DD-PBE0 on HSE06 geometries predicts that a vacancy of Al in α-Al2O3 (space group R-3c) (charge -1, spin 1, about C1 symmetry, nucleus: Al with 6 O at 1.84 to 1.99 Å, 1.87 Å from the atom with the most spin, mean of 2 alike) (remark: the isotropic part lacks core polarization) has an isotropic hyperfine parameter a for ²⁷Al of -10.2 MHz and a ²⁷Al dipolar hyperfine coupling b (A_∥ = a_iso + 2b) of 0.67 MHz.

PBEsol + dilute-defect thermodynamics predicts that Ti_Si–Si_i defect pair in TiSi (space group No. 62) (most stable configuration found) (remark: not checked against measurements) has an apparent activation energy of defect formation at 300 °C in the perfectly stoichiometric compound of 5.78 eV, an effective formation energy at 300 °C with 0.2 at.% excess Si of 7.47 eV and an effective formation energy at 300 °C with 0.2 at.% excess Ti of 4.12 eV.

PBEsol gives the band of the twist of BH2 bonded to two Ge (mixed with the wag of H bonded to B and Ge; one mode per cell) at the reacting site after the step B2H6(g) → BH3* + BH3(g) (at the two atoms of one dimer (bare Ge and bare Ge)) on otherwise H-covered Si(001)-2×1, with its top layer of Ge (A_cell = 2.4 nm²) (remark: not checked against measurements; the product may have lower forms; rough, from few k-points) an infrared intensity per cell, sum of the two in-plane polarizations of 1.2 km/mol.

r2SCAN with HSE06 band edges predicts that C on In's site in InAl7N8 (space group Cm) (an ordered alloy) (remark: a charge may not be stable; such peaks were too low in GaN; this method missed its lab check on levels) has a peak photon energy emitted if hole capture by the 0 charge state is radiative of 2.57 eV.

r2SCAN + T-matrix and Boltzmann transport predicts that Ag_In in InP (defects of charge -2, ignoring scattering from mobile carriers) (remark: this method missed its lab check on dopants that give free carriers; the defect's scattering is probably a little low; the change in the bonds probably reaches beyond the atoms calculated) has a defect concentration at which κ_latt(300 K) is 10% below its defect-free value of 4.7e+18 cm⁻³ and a defect concentration at which κ_latt(300 K) is 50% below its defect-free value of 8.5e+19 cm⁻³.

B2GP-PLYP-D3(BJ)//ωB97X-D3(BJ) predicts that S atom elimination from CrS2 upon gas-phase electron capture to leave the CrS⁻ anion (remark: not checked against measurements; an electronic state is unsure) has a minimum energy thermochemically required for the reaction at 0 K of 1.07 eV.

RPBE predicts that the asymmetric 33.6° grain boundary (-2 -13 5)/(-3 -3 2) (Σ33) in fcc Rh (remark: not checked against measurements) has a grain boundary energy per unit area of 1.48 J/m².

LAK + Boltzmann transport with a constant relaxation time predicts that Ba3Ir4Ge16 (space group No. 139) (cell and coordinates from the r²SCAN meta-GGA) (remark: the same calculation in r2SCAN missed its lab check on Hall coefficients for a constant mean free path; a component's sign depends on the scattering that is assumed) has a low-field Hall coefficient R_0 for H ∥ a at T = 295 K of 4.83 ×10⁻¹⁰ m³/C, a normal Hall coefficient at 295 K in a weak magnetic field parallel to c (negative for n-type conduction) of 0.661 ×10⁻¹⁰ m³/C and a direction-averaged ordinary low-field Hall coefficient R_H at 295 K (negative for electrons) of 3.44 ×10⁻¹⁰ m³/C.

PBEsol predicts that (110) cleavage with Ni replacing Fe atoms at the fracture plane in Fe (space group No. 229) (4.55 Ni atoms/nm² (1 per 4 primitive surface cells), charge-neutral supercell, cleaved between atomic layers 1.97 Å apart) (remark: not checked against measurements) has a relaxed work of separation W_sep (both surfaces combined) of 5.46 J/m².

a collision-limit estimate on ωB97M(2)//PBE0-D3(BJ) gives the gas-phase reaction W(CO)5(NCMe) → W(CO)5 + MeCN (NCMe: acetonitrile) (remark: not checked against measurements) a log10 of an upper bound on the high-pressure rate constant in s⁻¹ at 200 °C of 1.5, a log10 of an upper bound on the high-pressure rate constant in s⁻¹ at 300 °C of 4.5 and a log10 of an upper bound on the high-pressure rate constant in s⁻¹ at 400 °C of 6.5.

ωB97M-V//ωB97X-D3(BJ) predicts that formation of the NH2⁻ fragment ion from gas-phase GaCl(NH2)2⁻ by neutral loss of GaCl(NH2) (remark: not checked against measurements) has a reaction energy for dissociation at 0 K of 3.49 eV.

ωB97M(2)//PBE0-D3(BJ) gives the gas-phase reaction AlH2(dmap) → AlH2(CH3N(CH2)CH3) + CH3CHO (dmap: 1-dimethylamino-2-propoxide) (remark: the same calculation in ωB97M-V missed its lab check on main-group barriers) an activation enthalpy ΔH‡ at 298 K, one step of 253.4 kJ/mol.

HSE06 on r2SCAN geometries gives an O atom (bonded to 3 Ga; to 4 Ga without the defect; 2.87 Å from the defect) at an O vacancy holding one H (charge -1; as H on metal; the missing O was bonded to 3 Ga; nearest metals Ga at 1.3 Å, Ga at 1.6 Å, Ga at 2.6 Å, Ga at 3.5 Å and Ga at 3.5 Å) in Ga2O3 with an amorphous structure (remark: such values missed their lab check; a learned potential made the glass; metals trap two of the electrons, and in HSE06 such forms are almost never as stable as charge +1) a C_Q(¹⁷O) of 5.02 MHz.

transition-state theory on rev-vdW-DF2//r2SCAN+rVV10 (no better than guessing on published processes) predicts that the initial uptake of MoO2Cl2 with no inhibitor on Si(110), with one H on each top Si atom versus amorphous HfO2 with 6.7 OH per nm² (p_precursor = 10 Pa) (remark: this method missed its lab check on sticking probabilities; first steps on ideal surfaces, not a film's selectivity; one patch of a glass that a learned potential made; this approach missed its lab check on selectivity; uptake on H-terminated Si(110) is rough) has a log10 of the uptake rate on H-terminated Si(110) over that on HfO2 (550 °C) of -8.4.

r2SCAN+rVV10 predicts that an N atom (in C6H18HfN3; bonded to 2 C and Hf; N-C 1.45 Å, N-Hf 2.07 Å) of the adsorbed product of the step N-H* + Hf(NMe2)4 → N-Hf(NMe2)3* + HNMe2 on amorphous Si3N4 surface with 4.3 NH2 and 4.3 NH groups per nm² (surface concentration Γ = 0.86 nm⁻²) (remark: one small patch, and a learned potential made the glass; the surface is metastable, as it has a lower form; the product may have lower forms) has a perpendicular height above the outermost heavy atom of the adsorbate-free substrate of 1.8 Å.

CCSD(T)//PBE0-D3(BJ) gives the gas-phase reaction AgCl(NCMe) → AgCl + MeCN (NCMe: acetonitrile) (remark: not checked against measurements) a bond dissociation enthalpy, ΔH_298 of 118.4 kJ/mol.